Simulation summary

## orthorhombic InCuAgY (Imm2)
LDA results
computed E_gap: 0.00 eV

## WMo (Cmmm)
LDA (VWN) results
electronic density of states near the Fermi level (within about 0.2 eV): 0.563 states/eV per atom
average Fermi velocity: 7.617 10⁵ m/s